Within DFT-r2SCAN, ordered InAs₀.₂₅Sb₀.₇₅ [Pmm2] (+2% (001) biaxial strain) is found to have a strain energy per atom of 4.816 meV/atom and an average in-plane stress (tensile positive) of 1.145 GPa.

ordered Mg₀.₅Cd₀.₅SnPAs [P1] (uniaxially strained by -1.5% along [100]) was studied in DFT-r2SCAN, where its strain energy per atom equals 0.900 meV/atom and its longitudinal stress in uniaxial tension (+) or compression (−) equals -0.713 GPa.